According to r2SCAN, Hf3ScN4 [Pm-3m, cubic] has a modulus of rigidity of 185 GPa and a Young's modulus of 451 GPa.

According to r2SCAN+rVV10, Ba5SbTe2I2 [C2/m] has a modulus of rigidity of 16 GPa and a Young's modulus of 40 GPa.

According to r2SCAN, Ga4GeSb2Te [I-4, tetragonal] has a modulus of rigidity of 34 GPa and a Young's modulus of 84 GPa.

According to r2SCAN+rVV10, ordered Ga0.5Al0.5Se [P-6m2, hexagonal] has a modulus of rigidity of 19 GPa and a Young's modulus of 48 GPa.

According to r2SCAN, AlPt2Pa [P6_3/mmc, hexagonal] has a modulus of rigidity of 60 GPa and a Young's modulus of 162 GPa.

At the PBEsol level, Ru2MgSc3 [P4/mmm, tetragonal] shows a modulus of rigidity of 44 GPa and a Young's modulus of 112 GPa.

According to r2SCAN+rVV10, NaInS2 [R-3m] has a modulus of rigidity of 35 GPa and a Young's modulus of 86 GPa.

At the r2SCAN+rVV10 level, Bi4O5Cl2 [P2_1/c, monoclinic] shows a modulus of rigidity of 17 GPa and a Young's modulus of 43 GPa.